Computed values

| Compound | Space group | Theory | Reflectance (450 nm) [%] | Reflectance (550 nm) [%] | Reflectance (633 nm) [%] | Reflectance (650 nm) [%] |
|---|---|---|---|---|---|---|
| CaAuCdIn | Cmc2₁ | DFT (r2SCAN) | 62 | 56 | 53 | 54 |
| Y3NS2 | Immm | DFT (r2SCAN) | 10 | 33 | 56 | 60 |
| Hg₂USe₂ | C2/m | r²SCAN+rVV10 | 38 | 35 | 34 | 34 |
| NbNi₄Zn₅ | P4/mmm | DFT (r2SCAN) | 48 | 53 | 59 | 61 |
| Pt4Cu5Al | P-1 | DFT (r2SCAN) | 57 | 60 | 60 | 61 |
| Ba2Pd6SbP | R-3m | DFT (r2SCAN) | 44 | 48 | 47 | 49 |
| SrMg₃Pd | Pm3̄m | DFT (r2SCAN) | 52 | 53 | 50 | 50 |
| Ag2Sb | C2/m | DFT (r2SCAN) | 60 | 60 | 64 | 66 |
| SrAuZn₂Si | I4mm | DFT (r2SCAN) | 55 | 53 | 48 | 47 |
| Sc₄PI₅ | C2/m | r²SCAN+rVV10 | 11 | 23 | 33 | 34 |
| Sr4Pd5P5 | Cmcm | DFT (r2SCAN) | 35 | 37 | 41 | 41 |
| Mg4Pd5Sn6 | R3m | DFT (r2SCAN) | 45 | 59 | 70 | 71 |